Computed values

GGA-PBEsol predicts that Zn4S2SeTe (Fmm2) (remark: doubtful: it relaxed to a cell whose proportions differ from the given one's by over 8%) has a calculated VBM–CBM gap of 1.2 eV.

HSE predicts that Ag2Al3 (P-3m1) has a calculated VBM–CBM gap of 0.0 eV.

In experiments on unstrained TiS2 (1T, P-3m1), the band gap is 0.17 eV. GGA-PBEsol gives cubic titanium disulfide (biaxially strained by +2% in the (110) plane, cell otherwise fixed) a calculated VBM–CBM gap of 0.0 eV.

HSEsol gives ordered Al1.5Ga0.5Se3 (Cm, No. 8) (biaxially strained by +3% in the (001) plane, cell otherwise fixed) a calculated VBM–CBM gap of 2.9 eV.